DFT results

compound; case; theory; remark; strongest-binding-site segregation energy, relative to the most stable site in bulk Ru (negative if bound) [eV]
hcp Ru Σ7 (21-30)[0001] symmetric tilt GB with Mg at the boundary; 1.64 solutes per nm² of boundary; DFT (r2SCAN); this method missed its lab check; -1.65